{"formula": "MoAuZn", "sg": "P4mm", "xc": "r2SCAN meta-GGA", "energy of formation [eV/atom]": 0.14}
{"formula": "PdIr2Si2", "sg": "P-3m1", "xc": "OFR2", "energy of formation [eV/atom]": -0.54}
{"formula": "Be2F3I", "sg": "Cm", "xc": "rVV10", "energy of formation [eV/atom]": -2.59}
{"formula": "In2Al2SeTe3", "sg": "P3m1", "xc": "optB86b-vdW", "remark": "doubtful: it includes the strain energy of another functional's geometry", "energy of formation [eV/atom]": -0.36}
{"formula": "Mg2SeCl2", "sg": "P-3m1", "xc": "PET-OMAD-S+D3(BJ) (machine-learned potential)", "energy of formation [eV/atom]": -1.70}
{"formula": "Nb6Mn4AgPd", "sg": "I4/mmm", "xc": "rSCAN", "remark": "doubtful: it includes the strain energy of another functional's geometry", "energy of formation [eV/atom]": 0.07}
{"formula": "YRu2Cu2C", "sg": "P4/mmm", "xc": "r2SCAN+SOC", "energy of formation [eV/atom]": -0.13}
{"formula": "ZrRuCoSi2", "sg": "I-4m2", "xc": "SevenNet-0 (machine-learned potential)", "energy of formation [eV/atom]": -0.80}
{"formula": "CsYHgBr6", "sg": "P312", "xc": "r2SCAN meta-GGA", "energy of formation [eV/atom]": -1.73}
{"formula": "MoIr2Zn", "sg": "P4/mmm", "xc": "HSE06 hybrid DFT", "energy of formation [eV/atom]": -0.35}
{"formula": "Ti5Pt3", "sg": "Cmmm", "xc": "r2SCAN meta-GGA", "energy of formation [eV/atom]": -0.77}
{"formula": "NaTaN2", "sg": "R-3m", "xc": "SevenNet-0 (machine-learned potential)", "energy of formation [eV/atom]": -0.95}
{"formula": "HPbSeCl", "sg": "C2/m", "xc": "DFT-LDA", "remark": "doubtful: it includes the strain energy of another functional's geometry", "energy of formation [eV/atom]": -0.59}
{"formula": "Ir3ZnGa2", "sg": "P4/mmm", "xc": "r2SCAN meta-GGA", "energy of formation [eV/atom]": -0.42}
{"formula": "Al2ScPd3", "sg": "P4/mmm", "xc": "PET-OMAD-S (machine-learned potential)", "energy of formation [eV/atom]": -0.90}
{"formula": "Ti3Mg2", "sg": "R-3m", "xc": "vdW-DF-C09", "energy of formation [eV/atom]": 0.27}
{"formula": "Ti3Zn6Si2Ge", "sg": "C2/m", "xc": "HSE06 hybrid DFT", "energy of formation [eV/atom]": -0.31}
{"formula": "Sn2PtS2Se4", "sg": "P3m1", "xc": "rVV10", "energy of formation [eV/atom]": -0.35}
{"formula": "Pd2AgGa2", "sg": "P-3m1", "xc": "HSE06 hybrid DFT", "energy of formation [eV/atom]": -0.46}
{"formula": "Ta2NbV3", "sg": "R-3m", "xc": "DFT (PBEsol)", "energy of formation [eV/atom]": -0.03}
{"formula": "BaSrAs2", "sg": "P-6m2", "xc": "LAK", "remark": "doubtful: it includes the strain energy of another functional's geometry", "energy of formation [eV/atom]": -1.21}
{"formula": "SrCdC2N4", "sg": "R-3m", "case": "SL with (m, n) = (2, 2)", "xc": "PET-OMat-S (machine-learned potential)", "energy of formation [eV/atom]": -0.45}
{"formula": "Rb4AuHCl2", "sg": "P2/m", "xc": "r2SCAN+D3(BJ)-ATM", "energy of formation [eV/atom]": -1.24}
{"formula": "Na2AgAuS2", "sg": "P-6m2", "xc": "DFT (PBEsol)", "energy of formation [eV/atom]": -0.55}